Simulation summary

Within PET-OMat-S (machine-learned potential), ordered Mg<sub>4</sub>AuCu<sub>2</sub>Al<sub>0.5</sub>Ga<sub>0.5</sub> [P2/m, monoclinic] (remark: doubtful: the cell and its end members may not have kept one structure) is found to have a mixing enthalpy with respect to R-3m Mg<sub>4</sub>AuCu<sub>2</sub>Ga and R-3m Mg<sub>4</sub>AuCu<sub>2</sub>Al of -0.219 meV/atom.